Simulation summary

PBEsol predicts that IrRh2Co4 in C2/m has a longitudinal sound speed in the polycrystalline material of 5.664 km/s, a transverse sound velocity v_t of the polycrystalline aggregate of 3.088 km/s and a θ_D from elastic constants of 448.1 K. PBEsol predicts that monoclinic SrCo3Rh2P2 in Cm, #8 has a longitudinal sound speed in the polycrystalline material of 5.748 km/s, a transverse sound velocity v_t of the polycrystalline aggregate of 3.147 km/s and a θ_D from elastic constants of 433.7 K. HSEsol gives triclinic Cu2ZnCdGa2S6 in P1, #1 a longitudinal sound speed in the polycrystalline material of 5.244 km/s, a transverse sound velocity v_t of the polycrystalline aggregate of 2.700 km/s and a θ_D from elastic constants of 334.8 K. PBEsol predicts that hexagonal TaTi3Cu3 in P6mm, #183 has a longitudinal sound speed in the polycrystalline material of 5.261 km/s, a transverse sound velocity v_t of the polycrystalline aggregate of 2.666 km/s and a θ_D from elastic constants of 366.1 K. PET-MAD-S 1.6 (machine-learned potential) gives cubic MgRh4Se8 in F-43m, #216 a longitudinal sound speed in the polycrystalline material of 3.293 km/s, a transverse sound velocity v_t of the polycrystalline aggregate of 1.496 km/s and a θ_D from elastic constants of 178.0 K. PBEsol gives tetragonal V6CrMo3Al2 in I4mm, #107 a longitudinal sound speed in the polycrystalline material of 6.496 km/s, a transverse sound velocity v_t of the polycrystalline aggregate of 3.274 km/s and a θ_D from elastic constants of 456.3 K. PBEsol gives cubic CaSiO3 perovskite in Pm-3m a longitudinal sound speed in the polycrystalline material of 10.29 km/s, a transverse sound velocity v_t of the polycrystalline aggregate of 6.198 km/s and a θ_D from elastic constants of 977.2 K. In the lab, CaSiO3 (wollastonite, P-1) shows a longitudinal speed of sound of 7.48 km/s, a transverse speed of sound of 4.26 km/s and a Debye temperature of 594 K (from elastic constants). PBEsol gives orthorhombic Cs2NaLiTeSe in I2_12_12_1, #24 a longitudinal sound speed in the polycrystalline material of 2.687 km/s, a transverse sound velocity v_t of the polycrystalline aggregate of 1.470 km/s and a θ_D from elastic constants of 150.9 K. SevenNet-l3i5 (machine-learned potential) predicts that cubic RhCoAl2 in Fm-3m, #225 has a longitudinal sound speed in the polycrystalline material of 6.472 km/s, a transverse sound velocity v_t of the polycrystalline aggregate of 3.076 km/s and a θ_D from elastic constants of 441.2 K. N12 predicts that orthorhombic ordered Si0.5Ge0.5C in Pmn2_1, #31 has a longitudinal sound speed in the polycrystalline material of 9.182 km/s, a transverse sound velocity v_t of the polycrystalline aggregate of 5.561 km/s and a θ_D from elastic constants of 814.8 K. HSE06 predicts that Hf6ZrTiN2 in Fm-3m has a longitudinal sound speed in the polycrystalline material of 4.838 km/s, a transverse sound velocity v_t of the polycrystalline aggregate of 2.766 km/s and a θ_D from elastic constants of 348.9 K. PBEsol predicts that Ni7PtAl4 in Pm has a longitudinal sound speed in the polycrystalline material of 5.794 km/s, a transverse sound velocity v_t of the polycrystalline aggregate of 2.817 km/s and a θ_D from elastic constants of 415.6 K. PBEsol predicts that orthorhombic Ru2Cu3Pt5Al4 in Amm2, #38 has a longitudinal sound speed in the polycrystalline material of 4.566 km/s, a transverse sound velocity v_t of the polycrystalline aggregate of 2.033 km/s and a θ_D from elastic constants of 283.8 K. PBEsol gives LaLuRh5B4 in Fmm2 a longitudinal sound speed in the polycrystalline material of 5.701 km/s, a transverse sound velocity v_t of the polycrystalline aggregate of 3.020 km/s and a θ_D from elastic constants of 422.2 K. r²SCAN predicts that Rh3Co7 in Amm2 has a longitudinal sound speed in the polycrystalline material of 5.956 km/s, a transverse sound velocity v_t of the polycrystalline aggregate of 3.046 km/s and a θ_D from elastic constants of 445.6 K. PBEsol+D3(BJ) gives cubic MgS (magnesium sulfide) in F-43m, #216 a longitudinal sound speed in the polycrystalline material of 6.247 km/s, a transverse sound velocity v_t of the polycrystalline aggregate of 2.784 km/s and a θ_D from elastic constants of 331.2 K.